Crystal	Space group	Functional	Reflectance R at λ = 589 nm [%]	Real refractive index (589 nm)	Imaginary part of the refractive index at 589 nm	Real refractive index (193 nm)	Imaginary part of the refractive index at 193 nm
CuO$_3$Y	R$\bar{3}$c, No. 167	LDA	36.41	1.894	1.881	2.610	1.125